- fergusonite LaNbO4, oxygen-site phosphorus (site 2 of 2), 1-in-16 replacement: HSE06 hybrid DFT (remark: doubtful: it includes the strain energy of another functional's geometry) substitution energy 6.9 eV
- CuInGeO4 in No. 9, germanium-site gallium, 1-in-4 replacement: r2SCAN+rVV10 substitution energy -0.5 eV
- CsNa2As in No. 59, sodium-site cadmium, 1-in-16 replacement: SCAN+rVV10 (remark: doubtful: it includes the strain energy of another functional's geometry) substitution energy 0.7 eV
- Sc3ZnAl2 in No. 123, zinc-site gallium, 1-in-4 replacement: rev-vdW-DF2 (remark: doubtful: it includes the strain energy of another functional's geometry) substitution energy -0.4 eV
- chalcopyrite CdGeAs2, cadmium-site indium, 1-in-10 replacement: r2SCAN meta-GGA (remark: doubtful) substitution energy 0.4 eV
- SrMgIrGe2 in I-4m2, Pb substituting for Ge, 1 in 10: r2SCAN meta-GGA substitution energy 0.9 eV
- ScNi2Ge3 in Fmmm, Pt substituting for Ni (5-fold site), 1 in 8: PET-OMat-S (machine-learned potential) substitution energy -0.1 eV
- ScPS4, scandium-site lead in a sheet, 1-in-6 replacement: DFT-LDA (remark: doubtful: it includes the strain energy of another functional's geometry) substitution energy 5.1 eV
- Mg3HgSe4 in No. 31, mercury-site zinc, 1-in-4 replacement: r2SCAN+D3(BJ)-ATM substitution energy -1.1 eV
- Ga5AlP3As3 in No. 156, gallium-site mercury (site 1 of 5), 1-in-15 replacement: DFT-LDA (remark: doubtful: it includes the strain energy of another functional's geometry) substitution energy 1.5 eV
- Cd3Zn3SeTe5 in No. 1, cadmium-site indium (site 2 of 3), 1-in-6 replacement: PET-OMAD-S (machine-learned potential) substitution energy 0.4 eV
- tetragonal YNbO4 in I41/a, Mn substituting for Nb, 1 in 10: MS0 (remark: doubtful: it includes the strain energy of another functional's geometry) substitution energy 4.9 eV
- RhNiCu2Al4 in C2, Pt substituting for Ni, 1 in 4: DFT-LDA (remark: doubtful: it includes the strain energy of another functional's geometry) substitution energy -0.5 eV
- rock-salt InAs in No. 225, indium-site molybdenum, 1-in-16 replacement: r2SCAN meta-GGA (remark: doubtful) substitution energy 0.8 eV
- PtS in No. 84, platinum-site copper (site 2 of 3), 1-in-16 replacement: r2SCAN+rVV10 substitution energy 0.7 eV
- Cu7Sn in No. 225, tin-site bismuth, 1-in-4 replacement: HSE06 hybrid DFT (remark: doubtful: it includes the strain energy of another functional's geometry) substitution energy 1.1 eV
- Sr2SbBr in No. 166, antimony-site tin, 1-in-7 replacement: r2SCAN meta-GGA substitution energy 2.2 eV
- chalcopyrite CdSnAs2, arsenic-site phosphorus, 1-in-20 replacement: r2SCAN+SOC (remark: doubtful: it includes the strain energy of another functional's geometry) substitution energy 0.1 eV
- Zr3FeN in No. 63, iron-site cobalt, 1-in-6 replacement: MACE-MPA-0 (machine-learned potential) substitution energy -0.3 eV
- YZr3N4 in Pm-3m, Ta substituting for Zr, 1 in 12: DFT (PBEsol) substitution energy 1.8 eV
- BaH2O7Br2 in No. 15, oxygen-site sulfur (site 4 of 4), 1-in-14 replacement: r2SCAN meta-GGA substitution energy 2.1 eV
- La2Au4GaGe3 in P-4m2, Si substituting for Ga, 1 in 4: r2SCAN meta-GGA substitution energy 0.5 eV
- Ga4AlN2P3 in No. 160, gallium-site silicon (site 3 of 4), 1-in-12 replacement: PET-OMat-S (machine-learned potential) substitution energy 0.2 eV
- CaCu4Si3 in P4/mmm, Pb substituting for Si (5-fold site), 1 in 12: vdW-DF2 (remark: doubtful: it includes the strain energy of another functional's geometry) substitution energy 0.9 eV